First-principles data

At the DFT (r2SCAN) level, Ba2Ga3Sn [Fmmm] shows a ΔH$_{f}$ of -0.65 eV/atom.
At the r2SCAN+rVV10 level, Lu$_{6}$Al$_{2}$C [#225] shows a ΔH$_{f}$ of -0.40 eV/atom.
According to r2SCAN+rVV10, ScFeSi [#62] (spin-paired calculation) has a ΔH$_{f}$ of -0.53 eV/atom.
According to DFT (r2SCAN), Sc$_{3}$SiTe$_{2}$ [#166] has a ΔH$_{f}$ of -1.19 eV/atom.
At the r2SCAN+rVV10 level, MgGa$_{2}$SiN$_{4}$ [#31] shows a ΔH$_{f}$ of -1.06 eV/atom.
At the DFT (r2SCAN) level, ZrS [P4/nmm] shows a ΔH$_{f}$ of -1.66 eV/atom.
At the DFT (r2SCAN) level, Mn4FeGa [Cmmm] shows a ΔH$_{f}$ of -0.11 eV/atom.
At the DFT (r2SCAN) level, Zr$_{2}$Al$_{3}$C$_{4}$ [#194] shows a ΔH$_{f}$ of -0.61 eV/atom.
At the DFT (r2SCAN) level, Na$_{5}$Hf$_{2}$F$_{13}$ [#12] shows a ΔH$_{f}$ of -3.64 eV/atom.
According to r2SCAN+U, Fe$_{7}$Re(PO$_{4}$)$_{8}$ [#6] has a ΔH$_{f}$ of -2.16 eV/atom.
According to r2SCANh, CaCu16Hg7Ge8S32 [Cm] (no spin) has a ΔH$_{f}$ of -0.47 eV/atom.
At the r2SCAN+rVV10 level, Sn$_{4}$TeS$_{3}$ [#6] shows a ΔH$_{f}$ of -0.43 eV/atom.
At the DFT (r2SCAN) level, Hf$_{5}$NiSb$_{3}$ [#193] shows a ΔH$_{f}$ of -0.58 eV/atom.
At the DFT (r2SCAN) level, Ti$_{3}$CuO [#63] shows a ΔH$_{f}$ of -1.25 eV/atom.
At the DFT (r2SCAN) level, L12 ScIn$_{3}$ shows a ΔH$_{f}$ of -0.40 eV/atom.
At the DFT (r2SCAN) level, PbMgF6 [R-3] shows a ΔH$_{f}$ of -2.76 eV/atom.
At the r2SCAN+U+rVV10 level, NiO [Fm-3m] shows a ΔH$_{f}$ of -1.23 eV/atom. Experimentally, it has a formation enthalpy of -239.7 kJ/mol (rocksalt, 298 K).
At the DFT (r2SCAN) level, TiNiIr2 [P4/mmm] shows a ΔH$_{f}$ of -0.69 eV/atom.
At the HSE06+D3 level, YBiSe3 [R3m] shows a ΔH$_{f}$ of -1.27 eV/atom.
According to HSEsol, Mg$_{8}$Cd$_{15}$BeSe$_{16}$S$_{8}$ [#1] has a ΔH$_{f}$ of -0.99 eV/atom.
According to r2SCANh, In$_{17}$Al$_{18}$SiP$_{36}$ [#6] has a ΔH$_{f}$ of -0.55 eV/atom.
According to DFT (r2SCAN), Ir$_{3}$Sn$_{4}$ [#62] has a ΔH$_{f}$ of -0.16 eV/atom.
At the DFT (r2SCAN) level, Mn$_{5}$Al$_{8}$ [#217] shows a ΔH$_{f}$ of -0.28 eV/atom. Experiment gives Mn5Al8 (R3m) a formation enthalpy of -40.8 kcal/mol (298 K).
At the r2SCAN+U level, Sc2MoO6 [P42/mnm] shows a ΔH$_{f}$ of -3.04 eV/atom.
According to DFT (r2SCAN), Ba$_{2}$TiSi$_{2}$O$_{8}$ [#100] has a ΔH$_{f}$ of -3.29 eV/atom.
At the DFT (PBEsol) level, Sc$_{3}$O [#182] shows a ΔH$_{f}$ of -1.52 eV/atom.
According to DFT (r2SCAN), Y$_{12}$Ni$_{6}$Cd [#204] has a ΔH$_{f}$ of -0.29 eV/atom.
At the r2SCAN+rVV10 level, Sr$_{2}$Sc$_{2}$O$_{5}$ [#46] shows a ΔH$_{f}$ of -3.52 eV/atom.
At the r2SCAN+rVV10 level, U$_{8}$NbSb$_{8}$Te$_{7}$ [#107] shows a ΔH$_{f}$ of -0.67 eV/atom.
At the r2SCAN+rVV10 level, Zn$_{3}$BeTe$_{4}$ [#215] shows a ΔH$_{f}$ of -0.50 eV/atom.
According to DFT (r2SCAN), NaZr$_{4}$Te$_{8}$ [#166] has a ΔH$_{f}$ of -1.09 eV/atom.
At the r2SCAN+rVV10 level, ZnGa$_{2}$SiSb$_{4}$ [#121] shows a ΔH$_{f}$ of -0.10 eV/atom.